Simulation summary

We ran RPBE//rev-vdW-DF2 on the elementary step RuH(PF3)* + * → RuH* + PF3* on Ru(0001) (remark: a bond is so stretched that an adsorbate may be little more than its pieces; a ligand is bound by another atom than usual; the barrier may be far too high, as the path may not begin at the reactant's lowest pose; the path may not begin at the reactant's pose; the saddle is mainly another motion than the bond's breaking) and found that its activation barrier relative to the adsorbed reactant is 0.46 eV.
We ran RPBE//rev-vdW-DF2 on the reaction SiBr3I* → SiBr2I* + Br* on Si-terminated hexagonal MoSi2(10-11) (remark: the surface itself rearranges; the reactant is unbound in this method, so this means little) and found that its activation barrier relative to the adsorbed reactant is 0.81 eV.
We ran optB88-vdW//rev-vdW-DF2 on the bond scission of adsorbed CH3C(O)CHCHCHCH that gives CH3C(O)CHCHCHC* and H* on rhodium (211) (remark: the same calculation in rev-vdW-DF2 missed its lab check) and found that its activation barrier relative to the adsorbed reactant is 0.40 eV.
When hydrogen loss from adsorbed CH3NH (CH3NH* → CH3N* + H*) on the Si/Ti-terminated C54-TiSi2(131) slab with bulk axes a < b < c is calculated with RPBE//rev-vdW-DF2, the activation barrier relative to the adsorbed reactant is 1.18 eV.
We ran rev-vdW-DF2 on the dissociation of adsorbed C6H6 into adsorbed cyclo[CCHCHCHCHCH] and adsorbed H on Mo(321) (remark: this method missed its lab check) and found that its activation barrier relative to the adsorbed reactant is 0.84 eV and its energy of the activated complex relative to the reactant in the gas phase is -1.63 eV.
When the bond scission of adsorbed CH3CH2CH2CH2 that gives CH3CH2CH2CH* and H* on platinum (111) is calculated with RPBE//rev-vdW-DF2, the activation barrier relative to the adsorbed reactant is 0.78 eV.
When CH3CH2CH(ads) → CH3CH2C(ads) + H(ads) on Si-terminated PtSi(011) (axes b < a < c) is calculated with r²SCAN+rVV10//rev-vdW-DF2 (remark: the same calculation in rev-vdW-DF2 missed its lab check), the activation barrier relative to the adsorbed reactant is 1.62 eV.
We ran r²SCAN+rVV10//rev-vdW-DF2 on the reaction WF2* → WF* + F* on W(110) (remark: the same calculation in rev-vdW-DF2 missed its lab check) and found that its activation barrier relative to the adsorbed reactant is 0.79 eV.
When the bond scission of adsorbed CF3C(O)2CHC(O)CF2O that gives CF2C(O)CHC(CF3)(O)O* and O* on copper (111) is calculated with RPBE//rev-vdW-DF2, the activation barrier relative to the adsorbed reactant is 1.50 eV.
We ran rev-vdW-DF2 on the bond scission of adsorbed N(CH3)2 that gives CH3NCH2* and H* on iridium (111) (remark: this method missed its lab check) and found that its activation barrier relative to the adsorbed reactant is 0.39 eV.
We ran optB88-vdW//rev-vdW-DF2 on SiCl3F* → SiCl3* + F* on Co/Si-terminated CoSi(100) (remark: the same calculation in rev-vdW-DF2 missed its lab check; DFT didn't follow the whole path) and found that its activation barrier relative to the adsorbed reactant is 0.41 eV and its energy of the activated complex relative to the reactant in the gas phase is -0.27 eV.
We ran r²SCAN+rVV10//rev-vdW-DF2 on CH3O* → HCHO* + H* on the Al-terminated Al3Ta(110) surface (remark: the same calculation in rev-vdW-DF2 missed its lab check) and found that its activation barrier relative to the adsorbed reactant is 1.95 eV.
When the reaction Al(CH3CH(CH2)CH3)2(iPr-amd)* → Al(CH3CH(CH2)CH3)2* + iPr-amd* on Al-terminated θ-CuAl2(001) (iPr-amd: N,N'-diisopropylacetamidinate) is calculated with RPBE//rev-vdW-DF2 (remark: the reactant is unbound in this method, so this means little), the activation barrier relative to the adsorbed reactant is 1.07 eV.
When the reaction CO* → C* + O* on Ni/Si-terminated NiSi(111) precovered with 13.0 Si per nm² (1.16 nm² cell) is calculated with r²SCAN+rVV10//rev-vdW-DF2 (remark: the same calculation in rev-vdW-DF2 missed its lab check on clean surfaces' barriers; the surface itself rearranges), the activation barrier relative to the adsorbed reactant is 0.66 eV, the activation barrier for the back reaction starting from separately adsorbed products is 2.00 eV and the energy of the activated complex relative to the reactant in the gas phase is 0.37 eV.
We ran RPBE//rev-vdW-DF2 on CH3N(C)CH2CH2N(CH2)CH3* → CH3N(C)CH2CH2N(CH)CH3* + H* on Al/Co-terminated CoAl(110) and found that its activation barrier relative to the adsorbed reactant is 0.27 eV.
When splitting of adsorbed CH into adsorbed carbon and adsorbed H on Si-terminated TaSi2(10-12) is calculated with RPBE//rev-vdW-DF2 (remark: the surface itself rearranges), the activation barrier relative to the adsorbed reactant is 1.58 eV.
We ran r²SCAN+rVV10//rev-vdW-DF2 on CH3CH(CH3)CH3(ad) → CH3C(CH3)CH3(ad) + H(ad) on β-Mo2N(001) (Mo/N-terminated) (remark: the same calculation in rev-vdW-DF2 missed its lab check) and found that its activation barrier relative to the adsorbed reactant is 0.90 eV and its energy of the activated complex relative to the reactant in the gas phase is 0.23 eV.
We ran r²SCAN+rVV10//rev-vdW-DF2 on cyclo[C(CH2CH3)CH2CH2CH2CH]* → cyclo[C(CH2CH3)CH2CH2CHCH]* + H* on Al/Ni-terminated NiAl(110) (remark: the same calculation in rev-vdW-DF2 missed its lab check) and found that its activation barrier relative to the adsorbed reactant is 1.09 eV and its energy of the activated complex relative to the reactant in the gas phase is 0.35 eV.
When the reaction SiN* → N* + Si* on Si-terminated CoSi2(111) is calculated with RPBE//rev-vdW-DF2 (remark: the surface itself rearranges), the activation barrier relative to the adsorbed reactant is 1.02 eV.
When RhCl(CO)(ads) → RhCl(ads) + CO(ads) on RhSi(011) with Si termination, MnP structure type, axes b < a < c is calculated with r²SCAN+rVV10//rev-vdW-DF2 (remark: the same calculation in rev-vdW-DF2 missed its lab check; the barrier may be far too high, as the path may not begin at the reactant's lowest pose), the activation barrier relative to the adsorbed reactant is 1.00 eV.
When the reaction Ti(N(CH3)2)2(NH2)* → Ti(N(CH3)2)(NH2)* + N(CH3)2* on N/Ti-terminated TiN(100) is calculated with optB88-vdW//rev-vdW-DF2 (remark: the same calculation in rev-vdW-DF2 missed its lab check), the activation barrier relative to the adsorbed reactant is 1.42 eV.
We ran rev-vdW-DF2 on HCHO* → HCO* + H* on the Si-terminated NiSi2(111) surface (remark: this method missed its lab check) and found that its activation barrier relative to the adsorbed reactant is 1.36 eV and its energy of the activated complex relative to the reactant in the gas phase is -0.11 eV.
When the bond scission of adsorbed CH3CCH that gives CH3CC* and H* on cobalt (0001) is calculated with RPBE//rev-vdW-DF2, the activation barrier relative to the adsorbed reactant is 0.99 eV and the energy of the activated complex relative to the reactant in the gas phase is -0.76 eV.